Calculations on HCOO adsorbed on Co(0001) (0.85 nm² cell) with optB88-vdW//rev-vdW-DF2 (remark: not checked against measurements) yield a mean energy of formation per adspecies at a surface density of 1.2 nm⁻², relative to H2O(g), CH4(g) and H2(g) of 0.85 eV, a mean energy of formation per adspecies at a surface density of 2.4 nm⁻², relative to H2O(g), CH4(g) and H2(g) of 0.83 eV, a mean energy of formation per adspecies at a surface density of 3.5 nm⁻², relative to H2O(g), CH4(g) and H2(g) of 0.82 eV, a mean energy of formation per adspecies at a surface density of 4.7 nm⁻², relative to H2O(g), CH4(g) and H2(g) of 0.79 eV, a mean energy of formation per adspecies at a surface density of 5.9 nm⁻², relative to H2O(g), CH4(g) and H2(g) of 0.86 eV and a mean energy of formation per adspecies at a surface density of 7.1 nm⁻², relative to H2O(g), CH4(g) and H2(g) of 0.90 eV.
With RPBE//rev-vdW-DF2, we obtain for silicon adlayer on silicon-terminated Mo3Si(110) (1.35 nm² cell) (remark: not checked against measurements) an E_f per adsorbate at 17.7 nm⁻² (average, referenced to SiH4(g) and H2(g)) of 0.08 eV.
With RPBE//rev-vdW-DF2, we obtain for an adlayer of atomic N on Al-terminated NiAl(100) (1.0 nm² cell) (remark: not checked against measurements; the surface itself rearranges) an average formation energy per adsorbate with respect to N2 gas, 12.1 adsorbates/nm² of -0.96 eV and an average formation energy per adsorbate with respect to N2 gas, 13.1 adsorbates/nm² of -0.81 eV.
With RPBE//rev-vdW-DF2, we obtain for a layer of adsorbed (CH3)3CN on Si-terminated hexagonal MoSi2(10-11) (1.07 nm² cell) (remark: not checked against measurements; the surface itself rearranges; a forced packing, past saturation; may be far too high, as forms that rebuild the surface were set aside) a mean energy of formation per adspecies at a surface density of 5.6 nm⁻², relative to CH4(g), NH3(g) and H2(g) of 6.41 eV.
Calculations on an adlayer of acac on Mo(321) (1.11 nm² cell, acac: acetylacetonate) with rev-vdW-DF2 (remark: not checked against measurements) yield a mean energy of formation per adspecies at a surface density of 0.9 nm⁻², relative to CH4(g), H2O(g) and H2(g) of 1.90 eV, a mean energy of formation per adspecies at a surface density of 1.8 nm⁻², relative to CH4(g), H2O(g) and H2(g) of 1.87 eV, a mean energy of formation per adspecies at a surface density of 2.7 nm⁻², relative to CH4(g), H2O(g) and H2(g) of 2.18 eV and a mean energy of formation per adspecies at a surface density of 3.6 nm⁻², relative to CH4(g), H2O(g) and H2(g) of 2.51 eV.
Calculations on an adlayer of EtCp on Si-terminated CoSi2(111) (1.12 nm² cell) with r2SCAN+rVV10//rev-vdW-DF2 (remark: not checked against measurements) yield an E_f per adsorbate at 0.9 nm⁻² (average, referenced to CH4(g) and H2(g)) of 6.96 eV, an E_f per adsorbate at 1.8 nm⁻² (average, referenced to CH4(g) and H2(g)) of 7.08 eV, an E_f per adsorbate at 2.7 nm⁻² (average, referenced to CH4(g) and H2(g)) of 7.11 eV and an E_f per adsorbate at 3.6 nm⁻² (average, referenced to CH4(g) and H2(g)) of 7.42 eV.
Calculations on Ti adlayer on the Si-terminated C54 TiSi2(111) surface (1.36 nm² cell) with optB88-vdW//rev-vdW-DF2 (remark: not checked against measurements) yield an average formation energy per adsorbate at a coverage of 0.7 nm⁻², relative to bulk Ti of -0.22 eV, an average formation energy per adsorbate at a coverage of 2.9 nm⁻², relative to bulk Ti of -0.20 eV and an average formation energy per adsorbate at a coverage of 17.6 nm⁻², relative to bulk Ti of 0.00 eV.
Calculations on an adsorption layer of NH2 on the (10-11) facet of epsilon-phase TaN with nitrogen termination (1.12 nm² cell) with r2SCAN+rVV10//rev-vdW-DF2 (remark: not checked against measurements; lies above a mixture of thinner and denser layers in rev-vdW-DF2) yield an E_f per adsorbate at 5.4 nm⁻² (average, referenced to NH3(g) and H2(g)) of -1.72 eV.
With r2SCAN+rVV10//rev-vdW-DF2, we obtain for adsorbed N atoms on the Si-terminated RhSi(011) facet, MnP prototype, axis order b < a < c (1.58 nm² cell) (remark: not checked against measurements; the surface itself rearranges; at best metastable in rev-vdW-DF2; may be too high, as it was run without spin) an average formation energy per adsorbate with respect to N2 gas, 13.9 adsorbates/nm² of 0.67 eV.
With rev-vdW-DF2, we obtain for an adlayer of CH3O on Ru(10-15) (1.35 nm² cell) (remark: a forced packing, past saturation) a mean energy of formation per adspecies at a surface density of 11.8 nm⁻², relative to CH4(g), H2O(g) and H2(g) of 1.03 eV.
Calculations on a layer of O* adatoms on Si-terminated TiSi(210) (axis convention b < c < a) (0.97 nm² cell) with optB88-vdW//rev-vdW-DF2 (remark: not checked against measurements; the surface itself rearranges) yield an average formation energy per adsorbate with respect to O2 gas, 10.3 adsorbates/nm² of -3.95 eV, an average formation energy per adsorbate with respect to O2 gas, 12.3 adsorbates/nm² of -3.90 eV and an average formation energy per adsorbate with respect to O2 gas, 14.4 adsorbates/nm² of -3.88 eV.
Calculations on an adlayer of Cp on Al/Rh-terminated RhAl(110) (1.01 nm² cell) with r2SCAN+rVV10//rev-vdW-DF2 (remark: not checked against measurements; at best metastable in rev-vdW-DF2; a forced packing, past saturation; lies above a mixture of thinner and denser layers in rev-vdW-DF2) yield an E_f per adsorbate at 4.9 nm⁻² (average, referenced to CH4(g) and H2(g)) of 6.68 eV.
With r2SCAN+rVV10//rev-vdW-DF2, we obtain for CH-covered Co/Si-terminated CoSi(100) (1.17 nm² cell) (remark: not checked against measurements; lies above a mixture of thinner and denser layers in rev-vdW-DF2; the slab's lower magnetic state isn't used) an E_f per adsorbate at 8.5 nm⁻² (average, referenced to CH4(g) and H2(g)) of 1.81 eV.
Calculations on NH2 adsorbed on Al-terminated γ-TiAl(110) (1.37 nm² cell) with optB88-vdW//rev-vdW-DF2 (remark: not checked against measurements; the surface itself rearranges; at best metastable in rev-vdW-DF2) yield an E_f per adsorbate at 13.1 nm⁻² (average, referenced to NH3(g) and H2(g)) of -0.64 eV and an E_f per adsorbate at 16.1 nm⁻² (average, referenced to NH3(g) and H2(g)) of -0.41 eV.
Calculations on Cl adatoms on the Ni-terminated (100) surface of δ-Ni2Si (axes b < a < c) (1.05 nm² cell) with optB88-vdW//rev-vdW-DF2 (remark: not checked against measurements; the surface itself rearranges; a forced packing, past saturation) yield an average formation energy per adsorbate with respect to Cl2 gas, 13.4 adsorbates/nm² of -0.97 eV.
Calculations on N/Pt(111) adlayer system with atomic N (1.29 nm² cell) with r2SCAN+rVV10//rev-vdW-DF2 yield an average formation energy per adsorbate with respect to N2 gas, 11.7 adsorbates/nm² of 1.09 eV and an average formation energy per adsorbate with respect to N2 gas, 14.8 adsorbates/nm² of 1.32 eV.
With r2SCAN+rVV10//rev-vdW-DF2, we obtain for an adlayer of ScCp on Sc/Si-terminated ScSi(010) (axes c < a < b) (1.16 nm² cell) (remark: not checked against measurements) a mean reaction energy per adsorbate for forming the adlayer from Sc(s), CH4(g) and H2(g), at 0.9 nm⁻² of 5.07 eV.
Calculations on an adlayer of atomic H on Rh(211) (1.07 nm² cell) with RPBE//rev-vdW-DF2 yield an average formation energy per adsorbate with respect to H2 gas, 0.9 adsorbates/nm² of -0.43 eV, an average formation energy per adsorbate with respect to H2 gas, 5.6 adsorbates/nm² of -0.43 eV, an average formation energy per adsorbate with respect to H2 gas, 9.4 adsorbates/nm² of -0.37 eV, an average formation energy per adsorbate with respect to H2 gas, 11.2 adsorbates/nm² of -0.34 eV, an average formation energy per adsorbate with respect to H2 gas, 13.1 adsorbates/nm² of -0.34 eV and an average formation energy per adsorbate with respect to H2 gas, 16.9 adsorbates/nm² of -0.32 eV.
With rev-vdW-DF2, we obtain for C/Ir(111) adlayer system with atomic C (1.03 nm² cell) (remark: a forced packing, past saturation; lies above a mixture of thinner and denser layers in rev-vdW-DF2) an E_f per adsorbate at 13.6 nm⁻² (average, referenced to CH4(g) and H2(g)) of 2.91 eV.
Calculations on an adlayer of atomic N on N/Ti-terminated TiN(100) (1.07 nm² cell) with RPBE//rev-vdW-DF2 (remark: not checked against measurements) yield an average formation energy per adsorbate with respect to N2 gas, 0.9 adsorbates/nm² of 1.40 eV.
Calculations on an adlayer of Cp on Ru/Si-terminated CsCl-type RuSi(110) (1.7 nm² cell) with RPBE//rev-vdW-DF2 (remark: not checked against measurements) yield an E_f per adsorbate at 4.1 nm⁻² (average, referenced to CH4(g) and H2(g)) of 7.47 eV and an E_f per adsorbate at 4.7 nm⁻² (average, referenced to CH4(g) and H2(g)) of 7.78 eV.
With rev-vdW-DF2, we obtain for an adlayer of dmap on Ni(111) (1.32 nm² cell, dmap: 1-dimethylamino-2-propoxide) (remark: not checked against measurements; a forced packing, past saturation) an integral formation energy per adsorbate at 4.5 nm⁻² coverage, vs. CH4(g), H2O(g), NH3(g) and H2(g) of 4.42 eV.
With optB88-vdW//rev-vdW-DF2, we obtain for adsorbed I atoms on the Si-terminated IrSi(011) facet (b < a < c setting) (1.57 nm² cell) (remark: not checked against measurements; lies above a mixture of thinner and denser layers in rev-vdW-DF2) an average formation energy per adsorbate with respect to I2 gas, 8.3 adsorbates/nm² of -1.16 eV and an average formation energy per adsorbate with respect to I2 gas, 8.9 adsorbates/nm² of -1.08 eV.
Calculations on CH2CHCH2* on Si-terminated PtSi(011) (axis setting b < a < c) (1.58 nm² cell) with rev-vdW-DF2 (remark: not checked against measurements; the surface itself rearranges; a forced packing, past saturation) yield an E_f per adsorbate at 8.2 nm⁻² (average, referenced to CH4(g) and H2(g)) of 3.15 eV and an E_f per adsorbate at 8.9 nm⁻² (average, referenced to CH4(g) and H2(g)) of 3.41 eV.
Calculations on an adlayer of (CH3)3CN on Si-terminated Mo5Si3(110) (1.68 nm² cell) with rev-vdW-DF2 (remark: not checked against measurements; the surface itself rearranges; at best metastable in rev-vdW-DF2; a forced packing, past saturation) yield a mean energy of formation per adspecies at a surface density of 5.4 nm⁻², relative to CH4(g), NH3(g) and H2(g) of 3.47 eV.
Calculations on an adlayer of SiH on Si-terminated NbSi2(10-12) (1.53 nm² cell) with RPBE//rev-vdW-DF2 (remark: not checked against measurements) yield an E_f per adsorbate at 0.7 nm⁻² (average, referenced to SiH4(g) and H2(g)) of -0.47 eV, an E_f per adsorbate at 2.0 nm⁻² (average, referenced to SiH4(g) and H2(g)) of -0.53 eV, an E_f per adsorbate at 3.9 nm⁻² (average, referenced to SiH4(g) and H2(g)) of -0.50 eV, an E_f per adsorbate at 5.9 nm⁻² (average, referenced to SiH4(g) and H2(g)) of -0.38 eV, an E_f per adsorbate at 7.8 nm⁻² (average, referenced to SiH4(g) and H2(g)) of -0.24 eV and an E_f per adsorbate at 9.8 nm⁻² (average, referenced to SiH4(g) and H2(g)) of -0.14 eV.
Calculations on an overlayer of CN on Al-terminated Al3Ta(110) (1.4 nm² cell) with optB88-vdW//rev-vdW-DF2 (remark: not checked against measurements; the surface itself rearranges; may be far too high, as forms that rebuild the surface were set aside) yield a mean energy of formation per adspecies at a surface density of 7.2 nm⁻², relative to CH4(g), NH3(g) and H2(g) of 1.95 eV.
Calculations on an overlayer of Al(CH3) on Al-terminated RuAl(100) (1.07 nm² cell) with optB88-vdW//rev-vdW-DF2 (remark: not checked against measurements; lies above a mixture of thinner and denser layers in rev-vdW-DF2) yield a mean reaction energy per adsorbate for forming the adlayer from Al(s), CH4(g) and H2(g), at 1.9 nm⁻² of 0.30 eV, a mean reaction energy per adsorbate for forming the adlayer from Al(s), CH4(g) and H2(g), at 2.8 nm⁻² of 0.27 eV, a mean reaction energy per adsorbate for forming the adlayer from Al(s), CH4(g) and H2(g), at 3.7 nm⁻² of 0.26 eV and a mean reaction energy per adsorbate for forming the adlayer from Al(s), CH4(g) and H2(g), at 5.6 nm⁻² of 0.22 eV.
With optB88-vdW//rev-vdW-DF2, we obtain for an adlayer of SiH3 on Si/Ti-terminated Ti5Si3(0001) (1.44 nm² cell) (remark: not checked against measurements; the surface itself rearranges; its magnetic state may differ from rev-vdW-DF2's) an E_f per adsorbate at 6.9 nm⁻² (average, referenced to SiH4(g) and H2(g)) of -0.71 eV and an E_f per adsorbate at 8.3 nm⁻² (average, referenced to SiH4(g) and H2(g)) of -0.44 eV.
With r2SCAN+rVV10//rev-vdW-DF2, we obtain for an overlayer of CHC on Al-terminated Al3Ti(110) (1.4 nm² cell) (remark: not checked against measurements; the surface itself rearranges) an E_f per adsorbate at 4.3 nm⁻² (average, referenced to CH4(g) and H2(g)) of 3.18 eV, an E_f per adsorbate at 5.0 nm⁻² (average, referenced to CH4(g) and H2(g)) of 3.20 eV, an E_f per adsorbate at 5.7 nm⁻² (average, referenced to CH4(g) and H2(g)) of 3.29 eV and an E_f per adsorbate at 7.1 nm⁻² (average, referenced to CH4(g) and H2(g)) of 3.38 eV.
Calculations on an adlayer of NH on W(110) (1.14 nm² cell) with RPBE//rev-vdW-DF2 yield an E_f per adsorbate at 0.9 nm⁻² (average, referenced to NH3(g) and H2(g)) of -1.11 eV, an E_f per adsorbate at 3.5 nm⁻² (average, referenced to NH3(g) and H2(g)) of -1.10 eV, an E_f per adsorbate at 5.3 nm⁻² (average, referenced to NH3(g) and H2(g)) of -1.08 eV, an E_f per adsorbate at 7.0 nm⁻² (average, referenced to NH3(g) and H2(g)) of -1.00 eV, an E_f per adsorbate at 8.8 nm⁻² (average, referenced to NH3(g) and H2(g)) of -0.97 eV and an E_f per adsorbate at 10.5 nm⁻² (average, referenced to NH3(g) and H2(g)) of -0.88 eV.